According to r2SCAN, Mg2MnRuAs2 [Ibam, #72] has an energy of formation of -0.5 eV per atom.

According to r2SCAN, Mg6InGa2 [Immm, #71] has an energy of formation of -0.1 eV per atom.